Calculated properties

low-density amorphous InGaZnO$_4$ (5.24 g/cm³), O atom (bonded to 1 In and 2 Ga; 3.95 Å from the defect) at interstitial H (charge -1; as H on metal; nearest metals In at 1.8 Å, Zn at 2.7 Å, Zn at 2.7 Å, Ga at 2.9 Å and Ga at 3.3 Å); r²SCAN (remark: not checked against measurements; a learned potential made the glass; usually not the lowest form at this charge; without the cell's charged background, about 0.2 eV higher per unit of positive charge; with the core hole its sign may differ); initial-state O 1s core-level binding energy shift relative to the O average in the defect-free film 0.34 eV; O 1s binding energy shift in the initial-state approximation, relative to the same atom without the defect -0.04 eV